Simulation summary

* Ga₂Si₄O₁₁ (P1̄): G0W0+BSE Eb^exc of the direct-exciton ground state 1.406 eV, first bright exciton energy EX 5.311 eV, n(589 nm) with excitonic effects 1.583
* CdI2-type SiS2 (P-3m1): HSE06+BSE Eb^exc of the direct-exciton ground state 0.296 eV
* CaTlSbBr₂Cl₄ (C2), uniaxially strained by +3% along [001]: HSE06+BSE Eb^exc of the direct-exciton ground state 0.733 eV, first bright exciton energy EX 3.134 eV, n(589 nm) with excitonic effects 2.324
* SrSnF₆ (P312): HSE06+BSE Eb^exc of the direct-exciton ground state 2.877 eV, first bright exciton energy EX 5.591 eV, n(589 nm) with excitonic effects 1.483
* SnPbTi₂O₆ (I4mm): HSE06+BSE Eb^exc of the direct-exciton ground state 0.406 eV, first bright exciton energy EX 2.858 eV, n(589 nm) with excitonic effects 2.633
* CuBC₄N₄ (P4̄3m): G0W0+BSE Eb^exc of the direct-exciton ground state 1.561 eV, first bright exciton energy EX 3.807 eV, n(589 nm) with excitonic effects 1.909
* SrCaPCl (P3m1): HSE06+BSE Eb^exc of the direct-exciton ground state 0.667 eV, first bright exciton energy EX 2.293 eV
* w-BN (P6₃mc): HSE06+BSE Eb^exc of the direct-exciton ground state 0.585 eV, first bright exciton energy EX 9.456 eV, n(589 nm) with excitonic effects 2.193; vs experiment: BN (hBN, P63/mmc): exciton binding energy = 149 meV (single crystal, optical absorption and cathodoluminescence); BN (phase not stated): refractive index = 2.117 (at 589 nm, cation coordination 4, mean if anisotropic)